HSE06 run on amorphous HfSiO4, Fe on Hf's site, mean over sites (remark: this method failed its lab check; a learned potential made the glass) finished: (1+/0) donor level above the valence band = 1.05 eV, (1+/0) donor level below the conduction band = 4.88 eV, (0/1-) acceptor level above the valence band = 1.40 eV, (0/1-) acceptor level below the conduction band = 4.54 eV, (1-/2-) double acceptor level above the valence band = 3.72 eV, (1-/2-) double acceptor level below the conduction band = 2.22 eV